## gas-phase reaction SiI3CH3 → CH3 + SiI3
a collision-limit estimate on CCSD(T)//PBE0-D3(BJ) with Lindemann falloff results
remark: not checked against measurements
common logarithm of an upper bound to k in s⁻¹ at 300 °C, N2 bath gas at 100 Pa: -13.6

## amorphous 3:1:1 indium-gallium-zinc oxide, O atom (bonded to 2 In and 1 Ga; 2.71 Å from the defect) at interstitial H (charge -1; as H on metal; nearest metals In at 1.7 Å, In at 2.1 Å, In at 3.1 Å, In at 3.5 Å and Ga at 4.0 Å)
HSE06 on r2SCAN geometries results
remark: such values missed their lab check; a learned potential made the glass; usually not the lowest form at this charge; includes a lasting rearrangement of the glass
oxygen-17 quadrupolar coupling C_Q: 6.16 MHz